At the HSE06 + SOC level, trigonal W₂MoTe₄Se₂ (#156) shows a undoped conductivity over relaxation time (300 K) of 0.0012 ×10¹⁸ per Ω m s, a undoped conductivity over relaxation time (600 K) of 0.10 ×10¹⁸ per Ω m s and a undoped conductivity over relaxation time (900 K) of 0.52 ×10¹⁸ per Ω m s.
At the r2SCAN + SOC level, tetragonal barium palladium phosphide BaPd₂P₂ (#123) (remark: The undoped crystal's own electrons and holes change the coefficient by 10 μV/K or more up to 10²¹ per cm³ at 300 K, up to 10²¹ at 600 K and up to 10²¹ at 900 K, and the second set's often at heavier doping and lower temperature too. Those values, of which some even have their sign reversed, hang on the overlap, and on giving electrons and holes the same relaxation time. r2SCAN can close a real gap) shows a undoped conductivity over relaxation time (300 K) of 410 ×10¹⁸ per Ω m s, a undoped conductivity over relaxation time (600 K) of 410 ×10¹⁸ per Ω m s and a undoped conductivity over relaxation time (900 K) of 400 ×10¹⁸ per Ω m s.